formula & system & theory & remark & result \\
\hline
m-ZrO$_2$ ($\bar{1}$11) slab in vacuum (P21/c, 8 cation layers) & after in-plane lattice relaxation, areas referred to the as-cut slab, bare surfaces & r2SCAN+rVV10 & not checked against measurements & interlayer separation Δz between cation planes 1 and 2 (plane 1 at the surface, two-face average) 3.186 Å; interlayer separation Δz between cation planes 2 and 3 (plane 1 at the surface, two-face average) 3.177 Å; interlayer separation Δz between cation planes 3 and 4 (plane 1 at the surface, two-face average) 3.175 Å; interlayer separation Δz between cation planes 4 and 5 (plane 1 at the surface, two-face average) 3.174 Å \\
isolated F⁰–La⁰ atom pair & head-on approach along the lowest potential curve found, at the stated c.m. energy & scalar-relativistic PBE0 & not checked against measurements & closest-approach distance at 1000 eV 0.4912 Å \\